Compound	Symmetry	Method	Enthalpy of formation [eV per atom]
ScGaO3	R3c, no. 161	MACE-MPA-0+D3(BJ) (machine-learned potential)	-2.9